With r2SCAN+rVV10, we obtain for an unsupported (100) nanosheet comprising 8 cationic layers of t-ZrO$_{2}$ (P42/nmc) (indexed on a 3.6 × 3.6 × 5.2 Å cell, with 4 H2O taken up on each face per 37 Å² cell) (remark: not checked against measurements) an energy with respect to the bulk monoclinic (P21/c) phase and isolated H$_{2}$O at 0 K of -80.1 meV per cation and a parent bulk phase energy with the monoclinic (P21/c) bulk set to zero of 60.9 meV per cation. Calculations on a ferroelectric o-phase (Pca21) ZrO$_{2}$ (001) layer between two grounded N-terminated TaN (111) contacts (8 cation planes thick, rock-salt TaN strained to fit the film, abrupt single-domain model, polarization counted from cubic fluorite) with r2SCAN+rVV10 (remark: not checked against measurements) yield a lowest eigenvalue of the in-plane strain tensor of the electrode matched to the film (tension positive) of -2.2 % and a higher principal misfit strain in the electrode fitted to the film (+ tensile, − compressive) of -1.9 %. Calculations on a Zn atom (neighbours O at 1.88, 1.91, 1.92 and 2.07 Å; nearest metal Zn at 2.89 Å; 2.64 Å from the defect) at an O vacancy (charge +1; the missing O was bonded to 1 In, 1 Ga and 2 Zn; nearest metals In at 1.7 Å, Ga at 2.0 Å, Zn at 2.3 Å, Zn at 2.6 Å and Ga at 3.5 Å) in InGaZnO$_{4}$ quenched into the amorphous state at 3 K ps⁻¹ with LAK on r2SCAN geometries (remark: a learned potential made the glass; this form is never the stable one in HSE06) yield a spin-up minus spin-down s-electron count in the atomic PAW sphere of -0.002 electrons, a p contribution to the atom's net spin in its projector augmented-wave (PAW) sphere of -0.002 electrons and a d spin density integrated over the atom's PAW sphere of 0.006 electrons. Calculations on thermal atomic layer deposition of RhSi from RhF$_{6}$ and then SiH$_{3}$Cl on the silicon-terminated RhSi(011) surface (MnP structure, b < a < c) (doses: 10 Pa for 2 s then 100 Pa for 10 s, with 5 s purges) with a mean-field microkinetic model on rev-vdW-DF2 (worse than guessing on published processes) (remark: this model missed its lab check; some by-products' volatility is assumed; saturation is unsure, as dense layers rebuild the surface; rests on which adsorbates are assumed to crowd each other; the precursor may go on decomposing, so the real window may end far lower; the film may be impure; a dose's limit may be the assumed depth at some temperatures) yield an ALD window lower temperature limit, 50–400 °C scan of 150 °C and an ALD window upper limit (scan range 50–400 °C) of 400 °C. Calculations on the hydrogen–lanthanum neutral-atom pair in isolation (lowest electronic state found, spin-unrestricted) with scalar-relativistic r2SCAN yield a number of spin-up minus spin-down electrons with the atoms 0.15 Å apart of 0.00, a number of spin-up minus spin-down electrons with the atoms 0.2 Å apart of 0.00, a number of spin-up minus spin-down electrons with the atoms 0.25 Å apart of 0.00, a number of spin-up minus spin-down electrons with the atoms 0.3 Å apart of 0.00, a number of spin-up minus spin-down electrons with the atoms 0.35 Å apart of 0.00 and a number of spin-up minus spin-down electrons with the atoms 0.4 Å apart of 0.00. Calculations on the gas-phase reaction [GaMe2(OtBu)]2 → 2 GaMe2(OtBu) with r2SCAN-D4//PBE0-D3(BJ) (remark: not checked against measurements) yield a ΔH$_{diss}$(298 K) of 198.7 kJ mol⁻¹. Calculations on an interstitial C atom ($\mathrm{C_{i}}$) in cubic AuAl$_{2}$ intermetallic [Fm$\bar{3}$m] with DFT-r2SCAN (remark: not checked against measurements) yield a formation energy relative to the most stable C site in the extreme Au-rich limit, where a native defect has zero formation energy of 0.00 eV, a formation energy relative to the most stable C site in the extreme Al-rich limit, where a native defect has zero formation energy of 1.19 eV and a formation energy relative to the most stable C site, at the midpoint of the chemical potential range of 0.27 eV. With DFT-PBEsol, we obtain for the band of the Si-N stretch of NH2 bonded to Si (mixed with the motion of the slab's own bonds; 3 modes per cell) at the reacting site before the step N-H* + Hf(NEtMe)4 → N-Hf(NEtMe)3* + HNEtMe on (101) surface of α-cristobalite SiO$_{2}$ with 4.9 NH$_{2}$ groups per nm² (1.6 nm² cell) (remark: one of several forms of this termination) a d$_{avg}$ of the bonds involved in the stretching mode of 1.718 angstrom. Calculations on the reaction Hf(NEtMe)4 → Hf(NEtMe)3* + NEtMe* (Hf(NEtMe)4 = tetrakis(ethylmethylamido)hafnium) on bare Pt(111) (1.07 nm² cell) with RPBE//r2SCAN+rVV10 (remark: not checked against measurements; its electronic state is in doubt) yield a final-state energy with products adsorbed, relative to reactants at infinite separation of 0.46 eV. Calculations on perovskite-type SrTiO$_{3}$ in which lanthanum replaces 1 of the strontium atoms and aluminum replaces 1 of the titanium atoms in 4 formula units (lowest arrangement found, (001) film at +1% biaxial strain, space group P1, pseudocubic axes a ≤ b, single domain at 0 K and fixed strain) with DFT-PBEsol (remark: the same calculation in r2SCAN+rVV10 missed its lab check; a very soft mode makes the permittivity uncertain normal to the film; for one orientation of the dopants; the cell is polar, so this may be a frozen ferroelectric's response; omits the quantum motion that keeps real SrTiO3 non-polar) yield a static relative permittivity ε$_{r}$ (lowest principal value) of 61.2, an intermediate principal static dielectric constant of 138 and a largest principal zero-frequency dielectric constant of 570. With PBE0-D3(BJ)//ωB97X-D3(BJ), we obtain for the gas-phase dissociative ionization e⁻ + PH(CF3) → P(CF3)⁺ (rearranged) + H + 2 e⁻ (remark: not checked against measurements) a thermochemical reaction threshold ΔE(0 K) of 11.39 eV. Calculations on Ca-doped, O-deficient tetragonal HfO$_{2}$ (P42/nmc) with Ca on 3.12% of cation sites and compensating vacancies on 1.56% of O sites (stress-free, one quasi-random Hf31CaO63 cell) with DFT (LDA) (remark: not checked against measurements) yield a calculated E$_{gap}$ (counting any defect levels) of 4.16 eV. Calculations on a Zn atom (neighbours O at 1.93, 1.95, 1.98 and 2.16 Å; H at 1.85 Å; nearest metal Zn at 2.77 Å; 1.85 Å from the defect) at interstitial H (charge 0; as H on metal; nearest metals Zn at 1.9 Å, Zn at 1.9 Å, Zn at 2.8 Å, Ga at 2.9 Å and Ga at 3.4 Å) in amorphous Ga-Zn-O with Ga:Zn = 1:2 with DFT-r2SCAN (remark: a learned potential made the glass; the structure isn't a minimum in HSE06; the isotropic part lacks core polarization; this form is never the stable one in HSE06) yield a ⁶⁷Zn Fermi contact coupling constant of -48.0 MHz, a zinc-67 principal hyperfine parameter A of smallest magnitude of -35.0 MHz, an intermediate-magnitude principal value of the ⁶⁷Zn hyperfine tensor of -47.6 MHz and a largest-magnitude ⁶⁷Zn A-tensor principal component of -61.5 MHz. Calculations on gaseous Ru(EtCp)(dmpd) (name: (2,4-dimethylpentadienyl)(ethylcyclopentadienyl)ruthenium (DER)) with ωB97M-V//ωB97X-D3(BJ) yield a proportion of Ru 4d character in the vertically ionised molecular orbital of 77 %, a proportion of C 2p character in the vertically ionised molecular orbital of 18 % and a root-mean-square orbital radius r$_{rms}$ of the electron removed by vertical ionization of 1.5 angstrom. Calculations on gaseous Cu(nacnac)(CO) (name: carbonyl(N,N'-dimethyl-2,4-pentanediiminato)copper) with ωB97X-D3(BJ) yield a ZPVE of 5.527 eV. Calculations on bis(ethylcyclopentadienyl)ruthenium adsorbed on a full inhibitor layer of aniline (bound by aniline + OH* → C6H6N* + H2O; 4.2 per nm²) on amorphous HfO2 with 6.7 OH per nm² (1.19 nm² cell) with transition-state theory on HSE06-D3(BJ)//r2SCAN+rVV10 (remark: not checked against measurements; one patch of a glass that a learned potential made; with estimated vibrations) yield an Arrhenius activation energy for molecular desorption (250 °C) of 0.72 eV, a log10(k$_{des}$/s⁻¹) for molecular desorption at 150 °C of 9.6, a log10(k$_{des}$/s⁻¹) for molecular desorption at 250 °C of 11.3 and a log10(k$_{des}$/s⁻¹) for molecular desorption at 350 °C of 12.4. Calculations on BO* + * → B* + O* on Ru(10$\bar{1}$5), with * a surface site with optB88-vdW//rev-vdW-DF2 (remark: the same calculation in rev-vdW-DF2 missed its lab check; the barrier may be too low, as DFT didn't follow the whole path) yield a reaction barrier measured from the adsorbed reactant of 1.65 eV. Calculations on the reaction MoCp(CO)2* → Mo(CO)2* + (Cp)* on Mo(110) precovered with 11.4 O per nm² (1.75 nm² cell) with RPBE//rev-vdW-DF2 (remark: the layer has a lower arrangement that the search missed; the barrier may be far too high, as the path may not begin at the reactant's lowest pose) yield a reaction barrier measured from the adsorbed reactant of 4.03 eV. With r2SCAN + Boltzmann transport, we obtain for cubic LiRuIn$_{2}$ intermetallic [Fm$\bar{3}$m] (remark: this method missed its lab check) a λ$_{mfp}$ at 295 K, from ρλ/ρ$_{e}$-ph of 8.81 nm and a current-weighted electron mean free path at 295 K of 9.62 nm. With optB88-vdW//rev-vdW-DF2, we obtain for the formation of MoO(NH$_{3}$)Cl$_{2}$* and Cl* from MoO(NH$_{3}$)Cl$_{3}$* on the Mo/N-terminated β-Mo$_{2}$N(001) slab (remark: the same calculation in rev-vdW-DF2 missed its lab check) a reaction barrier measured from the adsorbed reactant of 0.50 eV. Calculations on AlH(CH$_{3}$)$_{2}$F adsorbate on RuAl(100), Al-terminated with rev-vdW-DF2 (remark: this method missed its lab check) yield a formation energy ΔE$_{f}$ with respect to solid aluminum and gaseous CH$_{4}$, HF and H$_{2}$ of -2.52 eV. With a collision-limit estimate on PBE0-D3(BJ), we obtain for the gas-phase reaction SeCl(OEt) → SeCl + OEt (remark: not checked against measurements) an upper limit of log10 k∞ (k∞ in s⁻¹) at 200 °C of -5.4, an upper limit of log10 k∞ (k∞ in s⁻¹) at 300 °C of -1.2 and an upper limit of log10 k∞ (k∞ in s⁻¹) at 400 °C of 1.7. With CCSD(T)//PBE0-D3(BJ), we obtain for the gas-phase reaction CH2CNH → CH2CN + H a 298 K enthalpy of reaction of 289.0 kJ mol⁻¹. With RPBE on r2SCAN+rVV10 geometries, we obtain for a wurtzite-phase Al$_{0.67}$Sc$_{0.33}$N(0001) layer between two aluminum (111) contacts held at the same potential (8 cation planes thick, ordered alloy with zigzag chains of the rarer cation, fcc Al strained to fit the film, abrupt single-domain model, with 1/3 N removed for each outermost cation at its top interface, at the bottom electrode) (remark: the same calculation in r2SCAN+rVV10 missed its lab check; an electrode reconstructed; includes any change in the interface's bonding) an electron barrier with polarization pointing away from the electrode minus that with it pointing toward the electrode of -0.23 eV.